Simulation summary

[SCAN] CSi₄Sn₃ (space group Pmm2, no. 25): density of states within about 0.4 eV of the Fermi energy = 0.109 states/eV per atom
[PBE+rVV10L] LuN (space group Fm-3m), (001) surface, 11.8 Å film: electron affinity χ = 3.23 eV